Computed values

* reaction Mo(C6H6)(CO)3* + O* → Mo(cyclo[CCHCHCHCHCH])(CO)3* + OH* on Mo(110): rev-vdW-DF2 (remark: this method puts whole depositions too far uphill) reaction energy (each species adsorbed separately) 0.92 eV